First-principles data

PdAgH2 [R-3m], no spin
functional: DFT-r2SCAN
calculated band gap: 0.00 eV

hexagonal As1 Nb2 P1 [P-6m2]
functional: DFT-PBEsol
density: 7.41 g/cm³
states at Fermi level: 0.20 per eV per atom

tetragonal Ga2 Se4 Sr1 [I422]
functional: DFT-HSE06
calculated least direct gap: 2.98 eV

trigonal C2 Y3 [P-3m1]
functional: r2SCAN+rVV10, from the optical spectrum
plasma energy of the free electrons: 2.04 eV

tetragonal Cr1 Cu2 S4 Sn1 [I-42m]
functional: DFT-HSE06
calculated band gap: 1.19 eV

tetragonal In1 K2 Pd2 [P4/nmm]
functional: DFT-r2SCAN
formation energy: -0.28 eV/atom

orthorhombic Ba5 H2 I4 O2 [Ama2]
functional: r2SCAN+rVV10
calculated least direct gap: 3.62 eV

NaMgPt [F-43m]
functional: DFT-r2SCAN
volume: 21.8 Å³/atom